crystal & space group & case & method & remark & E$_{surf}$ [J m⁻²] \\
\hline
K4Si2(OH)F11 & P212121 & (110) surface & r2SCAN & - & 0.22 \\
(1 0 0)-oriented WRh surface & #51 & - & r2SCAN & - & 2.64 \\
(0 0 1)-oriented MgB$_2$C$_2$ surface & #64 & - & r2SCAN & - & 1.65 \\
(0 0 1)-oriented Cs$_3$Hg$_2$SnBi surface & #11 & - & r2SCAN & - & 0.12 \\
(1 3 0)-oriented Ta$_2$OsSi surface & #86 & - & r2SCAN & - & 2.59 \\
(0 0 1)-oriented Ti$_6$CrFe$_5$N$_2$ surface & #99 & - & r2SCAN & - & 1.81 \\
Mg2FeRuO6 & R3 & (10-14) surface & r²SCAN+U & may be polar & 1.39 \\
BiTiOsO6 & R3 & (02-21) surface & r2SCAN & may be polar & 0.77 \\
(1 1 1)-oriented Th$_2$BC surface & #63 & - & r2SCAN & - & 0.95 \\
CoMnN & P4/mmm & (110) surface & r2SCAN & - & 1.29 \\
Fr3KPt2BiSb3 & P21/m & (102) surface & r²SCAN+rVV10 & - & 0.29 \\
(10$\bar{1}$7)-oriented silver indium selenide surface & #166 & - & r²SCAN+rVV10 & - & 0.52 \\